First-principles data

- Mn2FeGe [P4/mmm]: r²SCAN calculated density 7.53 g/cm^3, formation energy with respect to competing phases 28 meV atom⁻¹, cohesive energy 3.86 eV/atom, density of states at the Fermi level 0.59 per eV per atom
- LiCoFeO3 (lithium cobalt iron oxide) [No. 12]: r2SCAN+U calculated density 5.11 g/cm^3, formation energy with respect to competing phases 11 meV atom⁻¹
- GdZnAlTe4 (gadolinium zinc aluminum telluride) [No. 62]: r2SCAN+rVV10 calculated density 5.52 g/cm^3, formation energy with respect to competing phases 120 meV atom⁻¹, cohesive energy 3.64 eV/atom
- 3R-silver cobalt oxide: r²SCAN calculated density 7.59 g/cm^3, formation energy with respect to competing phases -112 meV atom⁻¹, cohesive energy 4.32 eV/atom
- Cr2CoH5 (chromium cobalt hydride) [No. 107]: r²SCAN calculated density 4.85 g/cm^3, formation energy with respect to competing phases 56 meV atom⁻¹, cohesive energy 2.87 eV/atom, density of states at the Fermi level 0.21 per eV per atom
- V2P2O7 [C2/m]: r²SCAN calculated density 3.74 g/cm^3, formation energy with respect to competing phases 71 meV atom⁻¹, cohesive energy 5.68 eV/atom
- lead hexafluorozirconate (PbZrF6) [No. 51]: r2SCAN+rVV10 calculated density 6.80 g/cm^3, formation energy with respect to competing phases 71 meV atom⁻¹, cohesive energy 5.29 eV/atom [experiment: PbZrF6 (Cmme): density 5.9 g/cm³]
- Mn2NbSn [F-43m]: r²SCAN calculated density 7.68 g/cm^3, formation energy with respect to competing phases 141 meV atom⁻¹, cohesive energy 4.01 eV/atom, density of states at the Fermi level 0.56 per eV per atom
- magnesium molybdate (MgMoO4) [No. 141]: r²SCAN calculated density 4.08 g/cm^3, cohesive energy 5.52 eV/atom
- BiAuS2 (bismuth gold sulfide) [No. 15]: r2SCAN+rVV10 calculated density 7.80 g/cm^3, cohesive energy 3.36 eV/atom
- Th-Ir compound ThIr [No. 62]: r²SCAN calculated density 14.97 g/cm^3, formation energy with respect to competing phases 27 meV atom⁻¹, cohesive energy 7.60 eV/atom, density of states at the Fermi level 0.58 per eV per atom
- Fe2CrBr6 (iron chromium bromide) [No. 58]: r2SCAN+U+rVV10 calculated density 4.68 g/cm^3, formation energy with respect to competing phases 51 meV atom⁻¹